Simulation summary

At the MS-PBEl level, Mg2Pd5Ag2Au3 (C2/m, no. 12) (remark: doubtful: it includes the strain energy of another functional's geometry) shows an E_mix (ref. Mg2Pd5Au5 and Mg2Pd5Ag5, both C2/m) of -13.66 meV per atom.
At the vdW-DF-C09 level, Mg2Pd5Ag4Au (Cm) (remark: doubtful: it includes the strain energy of another functional's geometry) shows an E_mix (ref. Mg2Pd5Au5 and Mg2Pd5Ag5, both C2/m) of -4.981 meV per atom.